compound  system  method  remark  spin multiplicity of the ground state
gaseous Co(tBu-dad)2  name: bis(1,4-di-tert-butyl-1,4-diazabutadiene)cobalt  ωB97M-V//ωB97X-D3(BJ)  spin-contaminated  2